Calculated properties

PBE+D3(BJ) run on Bi3SbSeTe5 (P1), neutral Bi vacancy (V_{Bi}) (site 2 of 3), 30-atom cell, μ_i = μ_i(pure element) (remark: doubtful) finished: E_form = 2.35 eV